r²SCAN predicts that Sc18CsAs12Te9 (space group #189) has a net magnetization of 0.00 μB/atom. HSE gives InGeSiAs (space group #9) a computed band gap E_g of 1.09 eV. r²SCAN predicts that PtMg2Li (space group #225) has a net magnetization of 0.00 μB/atom. r²SCAN gives CuGaAl (space group R-3m) a formation energy ΔE_cp relative to the most competing phases of 13 meV per atom and a density of states at the Fermi level of 0.26 per eV per atom. GGA-PBEsol gives LaRhPdP (space group Cmcm) a formation energy per atom of -1.11 eV/atom. r²SCAN gives Au5MgBa3 (space group #59) a density ρ of 9.06 g/cm3, a formation energy ΔE_cp relative to the most competing phases of 6 meV per atom, a cohesive energy of 3.54 eV/atom and a density of states at the Fermi level of 0.50 per eV per atom. r²SCAN gives a neutral V_C center in AlZr4C2 (space group #194) a total magnetic moment difference (cell with one vacancy minus perfect cell) of 0.00 μ_B. r²SCAN predicts that IrCo8 (space group #139) has a max. atomic moment of 2.01 μ_B, a μ_0M of 1.83 T, a spin polarization ratio at the Fermi energy (absolute value) of 58 % and a min(E_non-FM) − E_FM of 215 meV per magnetic atom.